First-principles data

Formula  Symmetry  Case  Functional  Ratio of the best axis's power factor to that of a mix of grains, with electrons
trigonal SrAlSiH  No. 156  temperature: 600, doping: 20  r2SCAN  1.33
rhombohedral As2TeSe2  No. 166  temperature: 600, doping: 20  r2SCAN  1.27